HSE06 gives MoFeIr2 (P4/mmm) a B0 of 349 GPa.
r2SCAN predicts that CsRbLi2Cd2Te4 (No. 21) has a B0 of 20 GPa.
PET-OMAD-S (machine-learned potential) predicts that Pb3SSe2 (No. 15) has a B0 of 49 GPa.
r2SCAN+rVV10 predicts that Hf2MnFeIr2Al2 (No. 115) (remark: doubtful) has a B0 of 178 GPa.
SevenNet-0 (machine-learned potential) predicts that PbMn2SeTe2 (No. 156) (remark: not the ground state) has a B0 of 37 GPa.
rev-vdW-DF2 predicts that CP2OSe2 (No. 19) has a B0 of 9 GPa.
PET-OMat-S (machine-learned potential) predicts that CrCu3 (No. 221) (in the unit cell of CrIr3) has a B0 of 77 GPa.
MACE-MPA-0 (machine-learned potential) gives MgHg2ZnSe4 (No. 40) a B0 of 43 GPa.
When Te (P3121) at ambient pressure is measured, the bulk modulus is 23 GPa (measurement temperature between 1 and 300 K). PET-OMat-S (machine-learned potential) gives Te (No. 221) (1.5 GPa) a B0 of 58 GPa.
SevenNet-l3i5 (machine-learned potential) gives KOH (No. 160) (remark: doubtful: the cell is unstable against strain in DFT) a B0 of 17 GPa.
PET-OMat-S (machine-learned potential) gives W2InC (P63/mmc) a B0 of 188 GPa.
MACE-MPA-0+D3(BJ) (machine-learned potential) gives SrBi2HfO6 (R3) a B0 of 103 GPa.
PBEsol predicts that Ta5WNb6 (No. 71) has a B0 of 203 GPa.
SevenNet-0 (machine-learned potential) predicts that Ir7Sn (No. 225) has a B0 of 306 GPa.
r2SCAN gives Cr2MoCo5 (No. 65) a B0 of 282 GPa.
r2SCAN gives Ru8Cu (I4/mmm) a B0 of 300 GPa.
SevenNet-l3i5 (machine-learned potential) predicts that TaNb2 (No. 65) has a B0 of 182 GPa.
SevenNet-l3i5 (machine-learned potential) predicts that Y2MnCu4As3 (No. 115) has a B0 of 96 GPa.
PBEsol predicts that Au2AgSn4 (No. 166) has a B0 of 80 GPa.
MACE-MPA-0 (machine-learned potential) gives AgAl7 (No. 225) a B0 of 83 GPa.
PET-OMat-S (machine-learned potential) gives HgCuSSe (No. 156) a B0 of 56 GPa.
MACE-MPA-0 (machine-learned potential) gives CsRbAuBr4 (No. 47) a B0 of 7 GPa.
r2SCAN predicts that RhSn2 (Fm-3m) has a B0 of 114 GPa.
MACE-MPA-0 (machine-learned potential) predicts that Ru3Ni (Pmm2) has a B0 of 297 GPa.
MACE-MPA-0 (machine-learned potential) gives RbIrBiO6 (No. 149) a B0 of 28 GPa.
PET-OMat-S (machine-learned potential) predicts that In3GaAsSb3 (No. 160) has a B0 of 39 GPa.
HSE06 gives CaAsP2 (No. 2) a B0 of 52 GPa.
PBEsol gives Nb5Cu (No. 123) a B0 of 182 GPa.
GFN1-xTB (tight binding) predicts that Pd6Cu (No. 148) has a B0 of 138 GPa.
r2SCAN predicts that LiNbIrAl (No. 216) has a B0 of 181 GPa.
PBEsol predicts that LiAgAl2Se4 (No. 121) has a B0 of 50 GPa.
PET-OMat-S (machine-learned potential) predicts that La3LuIn4 (No. 123) has a B0 of 49 GPa.